crystal	system	method	remark	Si–Si bond length [Å]	smallest bonded Si–Ge distance [Å]	distance from Si to its farthest bonded Ge neighbor [Å]	substrate–adsorbate bond distance d(Si–Zr) [Å]
H/Si0.5Ge0.5(100)-(2×1) with two H per dimer, one on each atom	surface Si atom (bonded to Si and 2 Ge, and to Zr of the adsorbate; 0.1 Å above the adsorbate-free surface's top heavy atom) beside the adsorbed product of the step Si-H* + Zr(NMe2)4 → Si-Zr(NMe2)3* + HNMe2, coverage = 0.82/nm2	r2SCAN+rVV10	one random arrangement of the alloy; the product may have lower forms	2.38	2.43	2.48	2.82